{"formula": "BiGa2SbO8", "sg": "Cmmm", "xc": "r²SCAN", "energy of formation [eV/atom]": -1.6}
{"formula": "Sc2Ir5SiB2", "sg": "P4/mbm", "xc": "r²SCAN", "energy of formation [eV/atom]": -0.9}
{"formula": "Tl2MoI4Cl2", "sg": "P-1", "xc": "r²SCAN+U+rVV10", "energy of formation [eV/atom]": -0.7}
{"formula": "Ra4TeSe3", "sg": "Pmmm", "xc": "r²SCAN+rVV10", "energy of formation [eV/atom]": -2.2}
{"formula": "KCuNiSe3", "sg": "P21/m", "xc": "r²SCAN", "energy of formation [eV/atom]": -0.6}
{"formula": "intermetallic YFe3", "sg": "R-3m", "xc": "r²SCAN", "energy of formation [eV/atom]": 0.0}
{"formula": "Cs2U3O8(TeO3)2", "sg": "P-1", "xc": "r²SCAN", "energy of formation [eV/atom]": -2.6}
{"formula": "Cu2PS4", "sg": "I-42m", "xc": "r²SCAN", "energy of formation [eV/atom]": -0.3}